First-principles data

compound & symmetry & theory & remark & ΔE$_f$ [eV/atom] & lab value \\
\hline
AsInNSb & R3m & PBEsol & - & 0.34 & - \\
B$_2$MgN$_4$Na$_2$Zn & C222 & PBEsol & - & -0.50 & - \\
double perovskite Ba$_2$NbO$_6$Sc & Fm-3m & HSE06 & doubtful: it includes the strain energy of another functional's geometry & -3.30 & - \\
Ti$_2$AuC (titanium gold carbide) & R-3m & r²SCAN & - & -0.77 & - \\
Hf$_2$S$_8$SeTe & P-1 & SevenNet-l3i5+D3(BJ) (machine-learned potential) & - & -0.79 & - \\
ScMo$_2$Si$_2$ (scandium molybdenum silicide) & P4/mbm & LDA & - & -0.55 & - \\
AlHO$_3$Sr$_2$ & I4mm & RPA@r2SCAN & - & -2.72 & - \\
Li$_2$Se$_3$Si & Cc & SevenNet-l3i5 (machine-learned potential) & - & -0.87 & - \\
Ta$_2$MnFeRu$_4$ intermetallic & I4/mmm & PBEsol & - & -0.15 & - \\
Mg6LaSc & P4/mmm & LDA & - & -0.06 & - \\
TaCoIrAl intermetallic & Pmmm & MACE-MPA-0 (machine-learned potential) & - & -0.50 & - \\
dimolybdenum nitride & P6$_3$/mmc & PBEsol & - & -0.41 & Mo2N (phase not stated): formation enthalpy = -19.5 kcal/mol, or -0.2819 eV/atom (298 K) \\
HfZrTi$_2$N$_2$ (hafnium zirconium titanium nitride) & Pm & WC & doubtful: it includes the strain energy of another functional's geometry & -1.35 & - \\
HfZr$_2$Zn$_3$ intermetallic & P4/mmm & HSE06 & - & -0.26 & - \\
RuCu$_2$Al$_2$ intermetallic & P3m1 & LDA & - & -0.14 & - \\
IrAlS (iridium aluminum sulfide) & Pmn2$_1$ & PET-OMat-S (machine-learned potential) & - & -0.51 & - \\